LiRuGa2 (space group No. 225)
functional: PET-OMAD-S (machine-learned potential)
E_f: -0.34 eV atom⁻¹

ordered PdTe0.5Se0.5S, two-dimensional structure
functional: DFT (r2SCAN)
remark: doubtful
ionization potential (IP): 5.44 eV

Li3Co4O4F3 (space group No. 139), (001) plane strained biaxially by -2%
functional: PET-OMat-S (machine-learned potential)
elastic strain energy: 6.016 meV atom⁻¹
mean in-plane stress σ_∥ (positive = tensile): -5.342 GPa

CdHgS2 (space group Cm), -0.5% uniaxial strain along [100]
functional: AM05
electron effective mass m*: 0.06 m₀

cubic BaTiO3 (space group Pm-3m), +2.4% biaxial strain in the (001) plane, other dimensions held
functional: DFT (PBE)
elastic strain energy: 15.96 meV atom⁻¹
mean in-plane stress σ_∥ (positive = tensile): 7.919 GPa

RbSrBr2I (space group No. 123)
functional: hybrid DFT (HSE06)
theoretical smallest valence-to-conduction band gap at the same k-point: 4.907 eV

ordered Hf0.25Ti0.25Zr0.5O2 (space group No. 71)
functional: DFT (r2SCAN)
remark: without LO-TO splitting
highest optical phonon frequency at Γ: 797 cm^-1

MoRu (space group No. 123)
functional: RPBE
cell volume per atom: 15.1 A^3/atom